{"compound": "Co5Ag3", "space_group": "P3m1", "system": "Zn substituting for Co (site 5 of 5), 20% Zn", "method": "PBEsol+DMFT", "largest long-lived d-shell local moment in the paramagnetic state [Bohr magnetons]": 1.192, "max. d-shell μ_inst [Bohr magnetons]": 1.746}
{"compound": "rhombohedral Ti8PbO9", "space_group": "R3m", "system": "two widely spaced dopants", "method": "optB88-vdW", "average DOS within approximately ±0.4 eV of the Fermi level [states/eV per atom]": 0.358}
{"compound": "tetragonal Y4Au3Zn", "space_group": "P4/mmm", "method": "GGA-PBEsol", "lowest optical-branch frequency at the BZ center (negative for an imaginary mode) [cm-1]": 42.77}
{"compound": "V2NbTa2C5", "space_group": "R-3m", "system": "neutral Nb-on-V antisite, 40-atom cell", "method": "r²SCAN+SOC", "remark": "doubtful: the cells may differ in a second way, such as a distortion that only some of them made, so their differences needn't come from the stated change", "average DOS within approximately ±0.4 eV of the Fermi level [states/eV per atom]": 0.378}
{"compound": "SrNb2O6", "space_group": "C2/m", "method": "GGA-PBEsol", "arithmetic mean of the Voigt and Reuss shear moduli [GPa]": 46.12, "Young's modulus E in the Hill approximation [GPa]": 119.2, "ω_max(Γ) of the simulation cell [cm-1]": 846.6, "Hill-averaged Poisson ratio": 0.292, "longitudinal sound velocity vl (polycrystalline) [km/s]": 5.790, "speed of sound (shear waves, polycrystal) [km/s]": 3.138}
{"compound": "tetragonal NbMo4", "space_group": "I4/m", "system": "(101) surface, film 8.6 angstroms in thickness", "method": "rev-vdW-DF2", "remark": "doubtful: it includes the strain energy of another functional's geometry", "specific surface energy [J m-2]": 3.35}
{"compound": "Ta3WMo2", "space_group": "P4/mmm", "system": "(101) surface, 12.1 Å film", "method": "r²SCAN", "avg. NN distance rNN [angstrom]": 2.712, "vertical distance between the film's topmost and bottommost nuclei [angstrom]": 10.82, "shortest interatomic distance d_min [angstrom]": 2.642}
{"compound": "trigonal Li3YAs2", "space_group": "P-3m1", "method": "HSEsol", "calculated electronic band gap [eV]": 0.60}
{"compound": "Zn4Se3Te", "space_group": "I-42m", "method": "HSE", "calculated max. energy gap near EF [eV]": 2.244, "calculated occupied-unoccupied gap [eV]": 2.244}
{"compound": "hexagonal TaReSi", "space_group": "P-62m", "system": "(10-10) surface, film 17.8 angstroms in thickness", "method": "MS1", "average DOS within approximately ±0.2 eV of the Fermi level [states/eV per atom]": 0.464}
{"compound": "rock-salt MnN", "method": "HSEsol", "remark": "not the ground state", "average DOS within approximately ±0.4 eV of the Fermi level [states/eV per atom]": 0.257, "near-EF spin polarization [%]": 71.78, "highest spin magnetic moment among all atomic sites [Bohr magnetons]": 3.753, "expt.": "MnN (θ, tetragonally distorted rocksalt, I4/mmm): ordered moment = 3.3 μB (for Mn, 298 K, neutron powder diffraction)"}
{"compound": "orthorhombic In2SnTeO8", "space_group": "Cmmm", "system": "(010) surface, film 3.5 angstroms in thickness", "method": "HSE", "calculated electronic band gap [eV]": 2.44}
{"compound": "SrRh2As2", "space_group": "P21/c", "system": "La substituting for Sr, 1 in 8", "method": "r²SCAN-L", "remark": "doubtful: it includes the strain energy of another functional's geometry", "substitution energy E_sub [eV]": -0.34}
{"compound": "AlPS4", "space_group": "C2/m", "system": "neutral P interstitial, 48-atom cell", "method": "r²SCAN+D3(BJ)", "greatest distance moved by any host atom [angstrom]": 1.021}
{"compound": "monoclinic Li3SbO4", "space_group": "P2/c", "system": "(010) surface, film 12.2 angstroms in thickness", "method": "PBEsol+D3(BJ)", "ionization potential (IP) [eV]": 6.29}
{"compound": "monoclinic CaSc2Zn9", "space_group": "C2/m", "method": "r²SCAN", "average DOS within approximately ±0.4 eV of the Fermi level [states/eV per atom]": 0.526}
{"compound": "rhombohedral GaSb", "space_group": "R-3m", "system": "(10-11) surface, film 11.1 angstroms in thickness", "method": "GGA-PBEsol", "average DOS within approximately ±0.2 eV of the Fermi level [states/eV per atom]": 0.421}
{"compound": "orthorhombic CdHgOSe", "space_group": "Pca2_1", "system": "(100) surface, film 6.7 angstroms in thickness", "method": "r²SCAN", "avg. NN distance rNN [angstrom]": 2.263, "vertical distance between the film's topmost and bottommost nuclei [angstrom]": 5.896, "shortest interatomic distance d_min [angstrom]": 2.116}
{"compound": "In8SeS3", "space_group": "Cm", "method": "GGA-PBEsol", "calculated electronic band gap [eV]": 0.00}
{"compound": "Sr2Cu", "system": "(110)-cut slab, ~8 Å thick, outermost Cu replaced by Au", "method": "optB88-vdW", "average DOS within approximately ±0.2 eV of the Fermi level [states/eV per atom]": 1.021}
{"compound": "monoclinic Ga2Al2BAs5", "space_group": "Cm", "system": "neutral B self-interstitial (B_{i}), 30-atom supercell", "method": "SCAN", "calculated max. energy gap near EF [eV]": 0.846, "calculated occupied-unoccupied gap [eV]": 0.000}
{"compound": "CaZnP", "space_group": "C2/m", "system": "(110) surface, 14.9 Å film", "method": "HSE", "work function Φ [eV]": 3.67}
{"compound": "monoclinic N2SI2", "space_group": "P2_1/c", "method": "rev-vdW-DF2", "calculated min. direct gap [eV]": 1.488}
{"compound": "rhombohedral Ni2AuSn4", "space_group": "R-3m", "method": "LDA", "average DOS within approximately ±0.4 eV of the Fermi level [states/eV per atom]": 0.386}